DFT results

HSE06 on r2SCAN geometries predicts that an In atom (with a share of the trapped electrons; neighbours O at 2.08, 2.10 and 2.23 Å; nearest metal Zn at 2.66 Å; 1.57 Å from the defect) at an O vacancy holding one H (charge -1; as H on metal; the missing O was bonded to 1 In and 3 Zn; nearest metals In at 1.6 Å, In at 1.8 Å, Zn at 2.0 Å, Zn at 3.6 Å and In at 3.9 Å) in InGaZnO$_4$ (amorphous, quench rate = 270 K/ps) (remark: such values missed their lab check, which had only other elements; a learned potential made the glass; metals trap two of the electrons, and in HSE06 such forms are almost never as stable as charge +1; includes a lasting rearrangement of the glass) has a quadrupole coupling C_Q of ¹¹⁵In of 346 MHz and a field-gradient asymmetry η of 0.88.